Calculated properties

PBEsol with a finer k-mesh on r²SCAN+rVV10 geometries run on shorted metal-ferroelectric-metal structure of Pca2_1 Hf0.5Zr0.5O2(001) with Ti-terminated TiN(111) as top and bottom electrodes, 8 cation planes thick, ordered alloy, rock-salt TiN strained to fit the film, abrupt single-domain model, polarization counted from cubic fluorite, polarized from bottom to top, with one O vacancy in the outermost layer at the bottom interface, one per 79 Å², neutral cell (remark: not checked against measurements; the film became distorted at an interface) finished: uncorrected E_vac relative to O2 at 0 K = 5.54 eV
r²SCAN+rVV10 run on polar Pca2_1 Hf0.5Zr0.5O2(001) slab between the (110) faces of two molybdenum electrodes shorted together, 8 cation planes thick, ordered alloy, bcc Mo strained to fit the film, abrupt single-domain model, polarization counted from cubic fluorite, polarized from bottom to top, with one O vacancy in the outermost layer at the top interface, one per 79 Å², neutral cell (remark: not checked against measurements) finished: uncorrected E_vac relative to O2 at 0 K = 4.32 eV, Bader electron transfer ΔN (defect → bottom-electrode atoms) = -0.02, ΔNe (Bader, defect to top electrode's own atoms) = 0.92
LDA on r²SCAN+rVV10 geometries run on polar o-phase (Pca21) Hf0.5Zr0.5O2 (111) layer between two grounded Rh (111) contacts, 6 cation planes thick, ordered alloy, fcc Rh strained to fit the film, abrupt single-domain model, polarization counted from cubic fluorite, polarized from bottom to top, with one O vacancy just under cation plane 6 from the bottom (by its place in the cubic fluorite), on a site that is threefold in the bulk, one per 45 Å², neutral cell (remark: not checked against measurements) finished: uncorrected E_vac relative to O2 at 0 K = 4.76 eV
PBEsol on r²SCAN+rVV10 geometries run on a shorted capacitor of polar (Pca21) Hf0.5Zr0.5O2 (001) between RuAl(110) electrodes, 8 cation planes thick, ordered alloy, CsCl-type RuAl strained to fit the film, abrupt single-domain model, polarization counted from cubic fluorite, polarized from bottom to top, with one O vacancy in the outermost layer at the bottom interface, one per 79 Å², neutral cell (remark: not checked against measurements) finished: uncorrected E_vac relative to O2 at 0 K = 3.64 eV
PBEsol on r²SCAN+rVV10 geometries run on a shorted capacitor of polar (Pca21) Hf0.5Zr0.5O2 (111) between Ru(0001) electrodes, 6 cation planes thick, ordered alloy, hcp Ru strained to fit the film, abrupt single-domain model, polarization counted from cubic fluorite, polarized from bottom to top, with one O vacancy just above cation plane 5 from the bottom (by its place in the cubic fluorite), on a site that is threefold in the bulk, one per 45 Å², neutral cell (remark: not checked against measurements) finished: uncorrected E_vac relative to O2 at 0 K = 5.09 eV